compound; case; theory; remark; longitudinal surface stress along the 7.55 Å edge of the surface cell (negative if compressive) [N/m]; surface stress f_⊥ (perpendicular to the 7.55 Å cell edge, positive for tension) [N/m]; magnitude of the surface shear stress along the 7.55 Å cell edge [N/m]
a free-standing (101) film of 4 cation layers cut from anatase (I41/amd) TiO2; 2×1 cell, with 4 H2O taken up on each face per 39 Å² cell; r2SCAN+rVV10; not checked against measurements; 0.53; 0.36; 0.09